r²SCAN+rVV10 predicts that C3H5ClCu2N4S (C2/c) has a Cl quadrupolar coupling constant CQ (absolute value) of 6.08 MHz and a Cl NQR frequency ν_NQR (highest line) of 3.41 MHz.